Relaxed structures from a DFT study of these cases:
- tetrakis(dimethylamido)hafnium adsorbed on a full inhibitor layer of 3-hexyne (bound by hexyne + H* → C6H11*; 2.7 per nm²) on amorphous MoO3 with 4.1 OH per nm² (a model of molybdenum's native oxide)
- the reaction O-[C6H11]* + Hf(NMe2)4 → O-Hf(NMe2)3* + [C6H11]NMe2 (Hf(NMe2)4 = tetrakis(dimethylamido)hafnium) at a full inhibitor layer of 3-hexyne (bound by hexyne + H* → C6H11*; 2.7 per nm²) on amorphous MoO3 with 4.1 OH per nm² (a model of molybdenum's native oxide)
- the reaction Hf(NMe2)4 → Hf(NMe2)3* + NMe2* (Hf(NMe2)4 = tetrakis(dimethylamido)hafnium) at a full inhibitor layer of 3-hexyne (bound by hexyne + H* → C6H11*; 2.7 per nm²) on amorphous MoO3 with 4.1 OH per nm² (a model of molybdenum's native oxide)
- the reaction O-H* + Hf(NMe2)4 → O-Hf(NMe2)3* + HNMe2 (Hf(NMe2)4 = tetrakis(dimethylamido)hafnium) at a full inhibitor layer of 3-hexyne (bound by hexyne + H* → C6H11*; 2.7 per nm²) on amorphous MoO3 with 4.1 OH per nm² (a model of molybdenum's native oxide)
- tetrakis(dimethylamido)hafnium adsorbed on a full inhibitor layer of 3-hexyne (bound by hexyne + H* → C6H11*; 2.7 per nm²), less one molecule per cell, on amorphous MoO3 with 4.1 OH per nm² (a model of molybdenum's native oxide)
- the reaction O-H* + Hf(NMe2)4 → O-Hf(NMe2)3* + HNMe2 (Hf(NMe2)4 = tetrakis(dimethylamido)hafnium) at a full inhibitor layer of 3-hexyne (bound by hexyne + H* → C6H11*; 2.7 per nm²), less one molecule per cell, on amorphous MoO3 with 4.1 OH per nm² (a model of molybdenum's native oxide)
- the reaction Hf(NMe2)4 → Hf(NMe2)3* + NMe2* (Hf(NMe2)4 = tetrakis(dimethylamido)hafnium) at a full inhibitor layer of 3-hexyne (bound by hexyne + H* → C6H11*; 2.7 per nm²), less one molecule per cell, on amorphous MoO3 with 4.1 OH per nm² (a model of molybdenum's native oxide)
- the reaction O-[C6H11]* + Hf(NMe2)4 → O-Hf(NMe2)3* + [C6H11]NMe2 (Hf(NMe2)4 = tetrakis(dimethylamido)hafnium) at a full inhibitor layer of 3-hexyne (bound by hexyne + H* → C6H11*; 2.7 per nm²), less one molecule per cell, on amorphous MoO3 with 4.1 OH per nm² (a model of molybdenum's native oxide)

They can include metastable forms and reference structures, such as a clean host or a free molecule. Learned potentials proposed many of the starting structures, and made any amorphous part.

A slab (C32H70HfMo24N4O75), relaxed in r2SCAN+rVV10 with the first 43 atoms held:
206
Lattice="13 0 0 -6.5 11.2583 0 0 0 32.5" pbc="T T F"
O -2.151 4.494 6
O -0.95 9.185 7.229
O 8.567 1.091 7.396
Mo -2.117 4.834 7.626
O -1.539 6.527 7.747
O 6.435 5.624 7.984
O 9.152 5.327 8.115
O -0.499 4.087 8.322
O 10.257 3.019 8.43
O 5.813 8.746 8.506
O 2.169 2.164 8.592
O 3.189 4.625 8.637
Mo -1.074 8.255 8.609
O 0.763 7.199 8.722
Mo 8.963 1.84 8.828
O 2.924 8.847 8.979
O 7.749 3.328 9.081
Mo 7.602 5.463 9.164
O -2.623 8.65 9.317
O 4.824 2.537 9.488
Mo 2.947 3.269 9.6
O 0.022 9.267 9.84
O 9.829 0.616 9.915
O -0.38 1.605 9.937
O 7.693 7.056 9.885
Mo 1.635 8.255 9.87
Mo -0.291 3.282 9.985
O -5.095 9.765 10.029
O 7.378 1.193 10.089
Mo 6.277 8.704 10.109
O -2.503 11.09 10.23
Mo 6.331 2.698 10.397
O 1.331 3.843 10.587
O 6.424 4.612 10.554
O -1.199 6.78 10.633
O 5.244 7.024 10.683
O 5.21 9.742 10.908
Mo -3.538 9.984 10.949
O 9.081 5.018 10.977
O -1.529 3.874 11.064
O 2.178 7.141 11.236
O 3.85 4.557 11.278
O 2.118 9.838 11.312
O 3.012 2.093 11.535
Mo 9.004 0.262 11.625
O 9.066 2.45 11.7
Mo 4.894 5.765 11.896
O 5.965 2.425 12.048
O -2.707 8.594 11.964
Mo 9.662 4.039 12.292
Mo -1.497 7.244 12.255
O 7.358 8.266 12.309
O -4.086 10.865 12.388
O 10.315 0.22 12.655
O 0.165 7.791 12.724
O 7.511 0.497 12.869
O 6.079 5.07 13.045
O -2.134 5.77 12.961
O 3.898 6.682 13.094
Mo 2.718 1.618 13.166
O 0.817 1.738 13.185
Mo 1.948 7.076 13.175
O 11.094 3.066 13.51
O 4.493 0.762 13.601
O 8.557 4.381 13.586
O 1.396 5.565 13.672
Mo 6.225 1.126 13.996
Mo 7.209 8.394 14.028
O 3.122 2.984 14.065
Mo -0.566 2.236 14.351
O -1.79 8.15 14.412
O 5.827 9.481 14.354
O 2.133 8.169 14.491
O 6.524 2.795 14.654
O 6.948 6.774 14.691
O -4.329 9.006 14.837
Mo 6.701 4.724 14.915
H 2.747 9.631 14.893
O 11.899 0.807 15.218
O 3.27 10.434 15.178
O 6.471 0.162 15.349
O 2.089 0.66 15.526
O 0.127 3.287 15.472
O 5.256 4.913 15.748
H 2.138 5.264 15.669
H -0.162 5.944 15.808
Mo -2.519 8.33 15.955
Mo 4.875 10.098 16.027
O -3.316 6.677 16.08
O 7.898 4.756 16.166
H 9.029 2.354 16.435
O -2.628 10.169 16.352
C 0.558 6.424 16.465
O 4.571 8.512 16.477
C 1.932 5.847 16.562
H 2.671 6.652 16.594
O 10.641 4 16.687
O 6.846 10.155 16.678
Mo -4.45 10.709 16.775
H 5.354 1.933 16.864
H 7.088 7.047 16.859
H 1.712 9.831 16.922
H 8.416 0.802 16.963
O -1.063 8.027 17.02
C 8.473 1.856 17.226
H 3.616 2.062 17.189
H 7.464 2.265 17.216
C 0.181 7.5 17.172
Mo 9.723 5.232 17.395
H -0.813 2.025 17.48
C 4.608 2.127 17.637
H 1.49 4.043 17.643
O -4.044 8.722 17.599
O 4.625 11.013 17.634
H 0.181 10.186 17.69
H 3.168 4.602 17.769
C 2.127 4.921 17.752
C 1.149 9.709 17.847
C 7.253 7.077 17.927
H 4.763 3.139 18.008
H 4.413 6.799 18.006
C 0.994 8.232 18.188
H 4.841 0.256 18.32
H 1.974 7.758 18.264
O 2.22 0.228 18.376
C -0.582 1.519 18.414
H 10.224 2.146 18.423
H 6.289 5.239 18.352
O -2.19 6.009 18.443
C 8.166 7.947 18.403
C 11.913 0.291 18.602
C 9.154 2.031 18.591
H 1.675 10.243 18.64
O 8.626 4.368 18.688
H 1.893 5.406 18.702
N 4.745 1.172 18.758
C 6.356 6.239 18.793
H 6.863 1.181 18.941
H 1.205 2.503 18.943
H -0.565 4.247 18.913
C 4.943 6.803 18.955
H -1.98 9.583 19.089
H 9.059 1.129 19.198
H 0.507 8.11 19.162
H 4.965 7.833 19.317
H 6.064 9.715 19.339
C 0.228 2.282 19.397
C 8.715 3.21 19.393
C 5.978 1.434 19.518
H 3.227 3.558 19.501
H 4.374 6.206 19.671
H 6.019 2.491 19.769
C -0.419 3.612 19.787
H 6.808 6.097 19.775
H 3.586 9.821 19.765
C 5.606 10.621 19.753
C -4.665 8.207 19.879
H -4.212 9.194 19.991
H -0.481 9.982 19.962
C -1.517 9.632 20.08
H -1.397 3.453 20.249
Hf 2.982 0.667 20.347
H 0.4 1.678 20.288
H -2.832 7.105 20.29
H 7.339 8.273 20.327
H 5.97 0.864 20.445
H -1.468 8.601 20.448
C 3.559 3.671 20.532
H 4.59 4.062 20.509
H 0.211 4.154 20.496
C 4.306 10.249 20.465
H 6.327 11.041 20.455
H 8.715 6.196 20.605
C 8.426 3.24 20.703
C -3.845 7.19 20.672
H 3.854 11.124 20.934
H 2.929 4.449 20.991
N -2.266 10.472 20.993
H 8.422 1.135 21.108
H 8.172 4.207 21.128
N 3.46 2.424 21.246
H 4.495 9.508 21.245
C 8.456 2.084 21.65
H -3.806 7.476 21.726
N 1.653 0.255 21.909
H 10.602 2.037 21.961
H -4.408 9.473 22.142
H 1.074 2.257 22.242
H 7.556 2.108 22.277
C -1.783 10.305 22.348
H 6.881 9.872 22.376
H -0.225 1.071 22.481
C -5.087 10.226 22.532
H -0.745 10.657 22.458
C 0.856 1.251 22.603
C 9.69 2.108 22.557
C 3.831 2.596 22.634
H -1.798 9.246 22.641
H 4.894 2.866 22.734
H 9.741 3.041 23.122
H 3.248 3.401 23.105
H -2.406 10.858 23.05
H 3.658 1.681 23.2
H 9.679 1.278 23.269
H -4.941 10.286 23.622
H 1.053 1.229 23.686

A slab (C30H63HfMo24N3O75), relaxed in r2SCAN+rVV10 with the first 43 atoms held:
196
Lattice="13 0 0 -6.5 11.2583 0 0 0 32.5" pbc="T T F"
O -2.151 4.494 6
O -0.95 9.185 7.229
O 8.567 1.091 7.396
Mo -2.117 4.834 7.626
O -1.539 6.527 7.747
O 6.435 5.624 7.984
O 9.152 5.327 8.115
O -0.499 4.087 8.322
O 10.257 3.019 8.43
O 5.813 8.746 8.506
O 2.169 2.164 8.592
O 3.189 4.625 8.637
Mo -1.074 8.255 8.609
O 0.763 7.199 8.722
Mo 8.963 1.84 8.828
O 2.924 8.847 8.979
O 7.749 3.328 9.081
Mo 7.602 5.463 9.164
O -2.623 8.65 9.317
O 4.824 2.537 9.488
Mo 2.947 3.269 9.6
O 0.022 9.267 9.84
O 9.829 0.616 9.915
O -0.38 1.605 9.937
O 7.693 7.056 9.885
Mo 1.635 8.255 9.87
Mo -0.291 3.282 9.985
O -5.095 9.765 10.029
O 7.378 1.193 10.089
Mo 6.277 8.704 10.109
O -2.503 11.09 10.23
Mo 6.331 2.698 10.397
O 1.331 3.843 10.587
O 6.424 4.612 10.554
O -1.199 6.78 10.633
O 5.244 7.024 10.683
O 5.21 9.742 10.908
Mo -3.538 9.984 10.949
O 9.081 5.018 10.977
O -1.529 3.874 11.064
O 2.178 7.141 11.236
O 3.85 4.557 11.278
O 2.118 9.838 11.312
O 3.017 2.071 11.504
Mo 9.002 0.262 11.628
O 9.052 2.45 11.702
Mo 4.893 5.77 11.889
O -2.694 8.596 11.975
O 5.98 2.447 12.054
Mo 9.645 4.04 12.297
Mo -1.501 7.228 12.256
O 7.337 8.271 12.32
O -4.09 10.869 12.377
O 10.305 0.217 12.67
O 0.168 7.755 12.747
O 7.519 0.508 12.878
O -2.138 5.744 12.941
O 6.119 5.115 13.027
O 0.8 1.811 13.084
O 3.909 6.692 13.088
Mo 2.717 1.633 13.152
Mo 1.955 7.071 13.196
O 11.064 3.067 13.491
O 4.529 0.79 13.567
O 8.553 4.395 13.603
O 1.451 5.556 13.726
Mo 6.236 1.158 14.003
O 3.136 3.025 14
Mo 7.201 8.425 14.038
Mo -0.563 2.252 14.276
O -1.803 7.995 14.413
O 5.864 9.554 14.382
O 2.16 8.149 14.524
O 6.5 2.842 14.668
O 6.927 6.823 14.727
O -4.322 9.027 14.848
Mo 6.656 4.762 14.9
H 2.791 9.561 15.017
O 2.217 0.649 15.116
O 11.923 0.819 15.166
O 3.297 10.371 15.319
O 6.485 0.21 15.368
O 0.132 3.312 15.38
O 5.171 4.991 15.64
H 2.012 4.971 15.815
H -0.241 5.789 15.797
Mo -2.493 8.284 15.954
O -2.491 10.158 16.111
Mo 4.956 10.222 16.083
O 7.8 4.818 16.214
O -3.409 6.703 16.179
Mo -4.27 10.825 16.494
C 0.437 6.156 16.562
O 4.909 8.632 16.618
O -5.994 10.433 16.642
O 10.615 4.03 16.677
C 1.73 5.428 16.761
H 7.687 2.223 17.038
H 2.528 6.13 17.024
O -1.063 7.909 17.038
H 7.138 7.211 17.107
H 9.409 1.894 17.2
H 2.543 8.541 17.215
H 8.249 0.579 17.321
H 4.56 2.865 17.326
C 0.087 7.221 17.297
H 1.185 9.658 17.275
Mo 9.604 5.175 17.405
O -3.939 8.945 17.532
C 8.423 1.624 17.576
H 0.752 3.713 17.63
O 4.693 11.178 17.66
H 2.508 3.675 17.758
C 1.634 4.323 17.814
O 2.579 0.593 17.933
H -1.291 2.395 17.919
C 1.773 8.953 17.866
H 4.626 4.467 18.046
H 5.236 0.099 18.079
H 6.066 3.436 18.068
H 4.589 6.733 18.087
C 4.972 3.435 18.167
C 7.329 7.416 18.155
C 0.899 7.82 18.4
C -4.731 8.327 18.463
O 8.479 4.18 18.585
O -2.427 5.933 18.572
H -1.102 9.695 18.596
C 11.841 0.465 18.716
H 2.264 9.503 18.672
C -0.952 1.791 18.757
H 1.572 4.73 18.827
H 1.523 7.042 18.843
C -0.91 10.723 18.912
H 6.613 5.613 18.992
H 0.171 10.882 18.968
C 8.318 1.829 19.081
C 4.984 7.001 19.067
C 6.48 6.686 19.155
H 4.781 8.062 19.216
H 0.224 8.169 19.184
H 6.043 9.812 19.239
H -0.667 4.512 19.268
H 7.307 1.562 19.42
N 4.552 2.87 19.435
H 9.002 1.147 19.596
H 0.829 2.529 19.616
C 8.594 3.236 19.551
Hf 3.555 1.153 19.667
H 4.431 6.44 19.825
H -4.242 9.882 19.782
C 5.751 10.729 19.758
C -0.238 2.475 19.875
H -2.335 8.223 19.88
C -4.426 8.803 19.856
C -0.736 3.886 20.155
H 6.841 6.872 20.171
N -1.567 11.053 20.169
H 3.744 10.076 20.274
H -6.36 11.1 20.272
H 6.277 3.539 20.465
H -1.78 3.879 20.461
C -3.221 8.132 20.507
H 7.694 8.686 20.49
C 5.189 3.49 20.583
H -3.405 7.067 20.649
H 4.824 4.514 20.742
H -0.282 1.866 20.782
C 8.81 3.598 20.823
C 4.646 10.437 20.773
H -0.146 4.354 20.947
H 8.955 4.657 21.024
H 10.883 0.081 21.33
H -0.75 9.488 21.324
C -0.859 10.582 21.33
N 2.56 1.389 21.421
H 2.512 3.494 21.354
H 0.155 11.01 21.385
H 4.976 2.923 21.494
H -3.008 8.586 21.477
H 4.963 9.672 21.486
H 8.671 1.639 21.664
H -4.081 10.593 21.863
C 2.261 2.673 22.028
C 8.8 2.672 21.996
H -1.396 10.861 22.238
C 2.137 0.302 22.281
H 10.94 2.471 22.323
H 1.193 2.756 22.272
H 1.046 0.304 22.432
H 7.921 2.896 22.617
C 10.049 2.781 22.872
H 2.821 2.812 22.964
H 10.209 3.811 23.198
H 2.599 0.382 23.277
H 9.961 2.154 23.761

A slab (C32H70HfMo24N4O75), relaxed in r2SCAN+rVV10 with the first 43 atoms held:
206
Lattice="13 0 0 -6.5 11.2583 0 0 0 32.5" pbc="T T F"
O -2.151 4.494 6
O -0.95 9.185 7.229
O 8.567 1.091 7.396
Mo -2.117 4.834 7.626
O -1.539 6.527 7.747
O 6.435 5.624 7.984
O 9.152 5.327 8.115
O -0.499 4.087 8.322
O 10.257 3.019 8.43
O 5.813 8.746 8.506
O 2.169 2.164 8.592
O 3.189 4.625 8.637
Mo -1.074 8.255 8.609
O 0.763 7.199 8.722
Mo 8.963 1.84 8.828
O 2.924 8.847 8.979
O 7.749 3.328 9.081
Mo 7.602 5.463 9.164
O -2.623 8.65 9.317
O 4.824 2.537 9.488
Mo 2.947 3.269 9.6
O 0.022 9.267 9.84
O 9.829 0.616 9.915
O -0.38 1.605 9.937
O 7.693 7.056 9.885
Mo 1.635 8.255 9.87
Mo -0.291 3.282 9.985
O -5.095 9.765 10.029
O 7.378 1.193 10.089
Mo 6.277 8.704 10.109
O -2.503 11.09 10.23
Mo 6.331 2.698 10.397
O 1.331 3.843 10.587
O 6.424 4.612 10.554
O -1.199 6.78 10.633
O 5.244 7.024 10.683
O 5.21 9.742 10.908
Mo -3.538 9.984 10.949
O 9.081 5.018 10.977
O -1.529 3.874 11.064
O 2.178 7.141 11.236
O 3.85 4.557 11.278
O 2.118 9.838 11.312
O 3.005 2.05 11.481
Mo 9.014 0.26 11.624
O 9.037 2.458 11.714
Mo 4.902 5.768 11.892
O -2.699 8.587 11.97
O 5.959 2.443 12.055
Mo 9.639 4.049 12.304
Mo -1.506 7.217 12.259
O 7.266 8.28 12.333
O -4.082 10.875 12.373
O 10.307 0.213 12.679
O 7.515 0.518 12.836
O 0.156 7.737 12.78
O -2.121 5.717 12.929
O 6.131 5.134 13.036
Mo 2.701 1.672 13.149
O 0.789 1.895 13.095
O 3.932 6.715 13.08
Mo 1.999 7.184 13.21
O 11.037 3.036 13.484
O 4.539 0.794 13.634
O 8.567 4.437 13.62
O 3.183 3.079 13.93
Mo 6.273 1.227 13.965
O 1.571 5.775 14.021
Mo 7.146 8.441 14.053
Mo -0.566 2.322 14.31
O 2.298 8.449 14.332
O -1.921 7.939 14.4
O 5.838 9.567 14.444
O 6.583 2.887 14.63
O 6.89 6.837 14.778
O -4.348 8.992 14.837
Mo 6.694 4.819 14.933
O 2.176 0.688 14.989
H 2.901 9.794 14.963
H -2.203 10.706 15.053
O 6.575 0.277 15.324
O 11.955 0.941 15.314
O 0.073 3.487 15.339
O 3.38 10.575 15.369
O 5.172 4.942 15.621
Mo -2.631 8.197 15.947
O -2.444 10.321 15.917
H 0.918 9.441 15.97
Mo 4.982 10.32 16.226
H 2.191 4.164 16.302
O 7.761 4.823 16.325
H 2.708 6.56 16.313
O -3.47 6.722 16.341
O 10.253 4.1 16.406
Mo -4.328 10.978 16.473
O 4.794 8.713 16.679
O -6.052 10.487 16.658
H -0.045 5.715 16.908
C 0.679 6.519 17.013
C 0.221 7.778 17.007
O -1.128 7.998 16.953
C 1.006 9.042 16.984
H 5.401 1.432 17.061
H 2.059 8.8 17.131
H 5.237 3.19 17.171
C 2.128 6.157 17.151
H 7.082 7.735 17.217
H 11.416 2.412 17.309
C 2.369 4.657 17.257
H 7.648 2.453 17.386
O -3.804 9.183 17.457
H 3.4 4.461 17.551
O 2.424 0.832 17.711
C 5.516 2.292 17.721
Mo 9.52 4.932 17.676
H 1.105 11.033 17.718
H -0.559 3.776 17.754
H -0.516 10.36 17.786
C 0.54 10.129 17.939
O 4.639 11.079 17.897
H 1.706 4.205 18
H 2.524 6.654 18.043
H 4.823 6.876 18.03
H 5.908 5.502 18.1
C 6.956 2.369 18.23
C -1.202 2.993 18.152
C 7.4 7.852 18.248
H 4.804 2.174 18.536
C -4.515 8.592 18.496
O -2.41 6.052 18.597
H 7.202 1.434 18.738
C 5.468 6.304 18.692
H 9.558 1.764 18.84
H -0.599 2.322 18.766
O 8.101 4.45 18.849
N 10.698 3.554 18.95
H 3.385 8.421 18.87
H 0.692 9.861 18.984
C 7.206 3.491 19.198
C 4.766 10.75 19.22
C 6.547 7.192 19.296
H 2.665 10.828 19.307
H -6.196 11.174 19.256
H -2.693 10.579 19.443
H 4.852 5.845 19.47
H -0.287 7.819 19.46
C 9.994 2.443 19.583
C -3.879 8.797 19.831
C 5.951 10.827 19.833
H 1.419 2.873 19.924
H 2.462 5.215 19.946
H 6.076 7.967 19.912
H -3.004 8.14 19.879
C 3.259 8.835 19.869
C 3.471 10.346 19.859
H 7.171 6.602 19.976
C -3.453 10.231 20.145
H -4.285 10.932 20.089
H 10.712 1.86 20.17
H 3.822 3.261 20.217
H 2.256 8.592 20.217
H 9.218 2.792 20.257
H -1.18 9.083 20.304
H 5.737 1.638 20.431
C 6.612 3.59 20.4
Hf -1.466 5.267 20.368
H 1.429 6.572 20.403
N 0.479 4.708 20.465
C -0.58 8.175 20.452
H 3.976 8.335 20.523
C 1.656 5.532 20.622
H -4.565 8.425 20.595
H -0.144 2.718 20.737
C 0.773 3.312 20.7
H 3.434 10.741 20.878
C 5.718 2.563 21.011
H 6.818 4.474 20.992
H 0.335 8.49 20.979
H -3.031 10.285 21.15
C 4.275 3.036 21.183
N -1.271 7.146 21.189
H 8.888 5.411 21.336
H 6.95 9.65 21.278
C 6.171 10.419 21.256
H 2.049 5.476 21.649
H 3.669 2.269 21.672
H 1.281 3.178 21.668
H 5.274 9.945 21.657
H 1.006 0.785 21.811
H 4.228 3.943 21.79
H 6.122 2.312 22.001
N -2.351 4.478 22.003
C 0.1 0.301 22.179
H 8.623 3.918 22.245
C 9.257 4.815 22.181
H 12.32 1.061 22.253
C -1.629 7.615 22.507
H -2.35 8.448 22.469
H -0.773 3.495 22.968
C -1.835 3.705 23.104
H 9.089 5.406 23.096
H -2.069 6.811 23.096
H -0.746 7.988 23.05
H 10.636 2.744 23.208
H -6.196 11.184 23.184
H -1.951 4.239 24.06

A slab (C32H70HfMo24N4O75), relaxed in r2SCAN+rVV10 with the first 43 atoms held:
206
Lattice="13 0 0 -6.5 11.2583 0 0 0 32.5" pbc="T T F"
O -2.151 4.494 6
O -0.95 9.185 7.229
O 8.567 1.091 7.396
Mo -2.117 4.834 7.626
O -1.539 6.527 7.747
O 6.435 5.624 7.984
O 9.152 5.327 8.115
O -0.499 4.087 8.322
O 10.257 3.019 8.43
O 5.813 8.746 8.506
O 2.169 2.164 8.592
O 3.189 4.625 8.637
Mo -1.074 8.255 8.609
O 0.763 7.199 8.722
Mo 8.963 1.84 8.828
O 2.924 8.847 8.979
O 7.749 3.328 9.081
Mo 7.602 5.463 9.164
O -2.623 8.65 9.317
O 4.824 2.537 9.488
Mo 2.947 3.269 9.6
O 0.022 9.267 9.84
O 9.829 0.616 9.915
O -0.38 1.605 9.937
O 7.693 7.056 9.885
Mo 1.635 8.255 9.87
Mo -0.291 3.282 9.985
O -5.095 9.765 10.029
O 7.378 1.193 10.089
Mo 6.277 8.704 10.109
O -2.503 11.09 10.23
Mo 6.331 2.698 10.397
O 1.331 3.843 10.587
O 6.424 4.612 10.554
O -1.199 6.78 10.633
O 5.244 7.024 10.683
O 5.21 9.742 10.908
Mo -3.538 9.984 10.949
O 9.081 5.018 10.977
O -1.529 3.874 11.064
O 2.178 7.141 11.236
O 3.85 4.557 11.278
O 2.118 9.838 11.312
O 2.999 2.053 11.488
Mo 9.012 0.26 11.625
O 9.045 2.456 11.716
Mo 4.903 5.767 11.891
O -2.692 8.593 11.97
O 5.961 2.444 12.055
Mo 9.643 4.049 12.302
Mo -1.507 7.217 12.259
O 7.303 8.271 12.319
O -4.084 10.879 12.371
O 10.313 0.214 12.67
O 0.156 7.728 12.784
O 7.52 0.521 12.85
O -2.125 5.718 12.927
O 6.131 5.138 13.038
O 0.789 1.925 13.115
O 3.932 6.712 13.08
Mo 2.696 1.674 13.156
Mo 1.998 7.17 13.209
O 11.045 3.059 13.504
O 4.545 0.79 13.635
O 8.566 4.437 13.613
O 3.202 3.073 13.939
Mo 6.272 1.235 13.973
O 1.573 5.76 14.022
Mo 7.167 8.448 14.035
Mo -0.566 2.338 14.339
O 2.292 8.436 14.33
O -1.929 7.934 14.396
O 5.862 9.593 14.387
O 6.568 2.902 14.63
O 6.889 6.854 14.767
O -4.334 8.989 14.841
Mo 6.703 4.828 14.931
H 2.882 9.797 14.912
O 2.161 0.677 14.977
H -2.217 10.725 15.047
O 6.572 0.306 15.346
O 11.943 0.942 15.312
O 3.367 10.582 15.303
O 0.068 3.48 15.399
O 5.197 4.97 15.651
Mo -2.617 8.219 15.948
O -2.451 10.339 15.912
H 0.936 9.51 15.955
Mo 4.965 10.288 16.155
O 7.813 4.838 16.282
H 2.232 4.222 16.368
H 2.772 6.629 16.388
O -3.437 6.74 16.386
O 10.319 4.091 16.495
Mo -4.351 10.979 16.472
O 4.767 8.67 16.564
O 6.931 10.464 16.637
H 0 5.76 16.911
O -1.086 8.044 16.914
C 0.719 6.568 17.016
C 0.262 7.825 16.977
H 2.11 8.811 17.046
C 1.057 9.08 16.953
H 5.296 1.449 17.106
H 5.164 3.212 17.136
C 2.166 6.22 17.205
C 2.426 4.724 17.316
H 7.086 7.753 17.319
H 7.551 2.454 17.404
O -3.788 9.211 17.463
H -1.268 2.552 17.597
H 3.466 4.546 17.586
O 2.376 0.846 17.703
C 5.419 2.336 17.73
Mo 9.518 4.958 17.701
H -0.374 10.456 17.814
H 1.296 11.018 17.805
O 4.615 11.001 17.848
C 0.662 10.145 17.962
H -0.568 4.092 18.081
H 1.795 4.257 18.077
H 2.527 6.725 18.111
C 6.856 2.405 18.247
H 5.692 5.759 18.2
C 7.437 7.905 18.336
C -1.108 3.22 18.449
H 4.75 7.227 18.388
H 4.694 2.265 18.539
C -4.474 8.652 18.533
H 9.681 1.755 18.616
O -2.46 6.058 18.686
H 7.083 1.477 18.78
O 8.054 4.473 18.801
C 5.411 6.537 18.912
H 3.143 9.303 18.886
H 0.783 9.806 18.99
N 10.615 3.607 19.067
C 4.829 10.568 19.129
H 0.152 0.308 19.218
H -0.493 2.703 19.192
C 7.138 3.548 19.185
H -0.937 7.985 19.218
C 6.64 7.265 19.438
H -2.517 10.561 19.374
C 9.946 2.377 19.481
H 4.851 6.062 19.721
C 3.724 9.725 19.708
C 5.943 10.946 19.762
H 0.608 4.971 19.904
C -3.818 8.887 19.854
H 7.272 6.566 19.997
H -2.995 8.172 19.951
H -4.065 11.051 20.047
H 8.79 0.048 20.144
H 10.635 1.789 20.095
H 9.052 2.583 20.065
C -3.283 10.294 20.105
H 3.785 3.621 20.158
H 0.529 7.909 20.209
C -0.567 8.046 20.238
H 6.334 8.032 20.161
H 4.165 8.876 20.236
C 6.579 3.705 20.396
H 5.541 1.836 20.478
H 1.341 3.539 20.617
H -4.533 8.607 20.63
H -0.747 9.069 20.606
Hf -1.987 5.199 20.662
C 2.806 10.496 20.66
C 0.791 4.459 20.86
C 5.593 2.779 21.026
H 6.875 4.581 20.965
C 4.192 3.386 21.144
N -1.206 7.064 21.07
H 2.048 9.831 21.08
H -2.83 10.342 21.097
H 7.191 10.031 21.221
C 6.268 10.616 21.18
H 1.463 5.112 21.437
H 3.374 10.931 21.485
H 0.759 1.242 21.576
H 3.508 2.694 21.641
N -0.448 4.202 21.569
H 5.488 9.995 21.625
H 4.214 4.312 21.724
C -0.032 0.625 22.009
H 12.063 1.235 22.03
H 5.947 2.529 22.034
N 9.537 5.073 22.04
H 9.869 2.999 22.218
H -3.882 7.11 22.26
H 8.197 3.493 22.509
C -0.82 7.257 22.456
C 9.246 3.789 22.649
H 7.727 6.049 22.552
H 0.27 7.178 22.6
C 8.815 6.15 22.68
H -1.12 8.256 22.81
H 0.249 0.387 23.037
H 0.435 2.974 23.048
C -0.206 3.859 22.951
H -1.295 6.522 23.111
H -1.143 3.647 23.468
H 0.299 4.676 23.49
H 9.443 3.81 23.731
H 9.011 6.174 23.763
